DFT results

Task: estimate the r²SCAN+rVV10 result for a loss peak (mostly the O-H stretch of weakly hydrogen-bonded OH bonded to Si; the higher in wavenumber of 2 such) in the infrared difference spectrum (after less before, reacting groups only, field normal to the surface, 20 cm-1 line width) of the step O-HfI3* + H → O-HfI2* + HI (earlier: HfI4 binds at O-H and loses I as HI) on hydroxylated α-cristobalite SiO$_{2}$(101) (single silanols, 4.9 OH/nm²) (A$_{cell}$ = 1.6 nm²) (remark: such values missed their lab check in r2SCAN+rVV10; the product may have lower forms).
Answer: ν̃_harm 3713 cm-1

Task: estimate the rev-vdW-DF2 result for the band of the wag of NH2 bonded to Mo (one mode per cell) at the reacting site after the step N-MoCl4* + NH3 → N-MoCl3(NH2)* + HCl (earlier: MoCl5 binds at N-H and loses Cl as HCl; one surface proton had also moved) on β-Si$_{3}$N$_{4}$(0001) with NH$_{2}$ and NH coverages of 6.0 and 6.0 nm⁻² (A$_{cell}$ = 1.5 nm²) (remark: such values missed their lab check in r2SCAN+rVV10; the product may have lower forms; less sure, as it couples to atoms that were held).
Answer: ν̃_harm 495 cm-1